Computed values

Task: estimate the vdW-DF-cx result for Cl₃GaNi₁₂Te₂₀ [P-3m1, #164].
Answer: heat of formation -0.32 eV per atom